Calculated properties

Compound	Space group	Functional	Remark	Energy of mixing from InAlO3 and InGaO3 in the Cmc21 structure [meV/atom]
ordered InAl₀.₅Ga₀.₅O₃	Cm	DFT (r2SCAN)	doubtful: it includes the strain energy of another functional's geometry	2.487